Simulation summary

compound  symmetry  functional  result
K3Mg2PuCl9  P-3m1  r2SCAN+U  average partial charge on potassium by Bader partitioning 0.90 e; average partial charge on magnesium by Bader partitioning 1.75 e; average partial charge on plutonium by Bader partitioning 1.57 e; average partial charge on chlorine by Bader partitioning -0.86 e
CaEu₂AsCl₃  P4/mmm  r2SCAN+rVV10  average partial charge on calcium by Bader partitioning 1.51 e; average partial charge on europium by Bader partitioning 1.46 e; average partial charge on arsenic by Bader partitioning -1.92 e; average partial charge on chlorine by Bader partitioning -0.84 e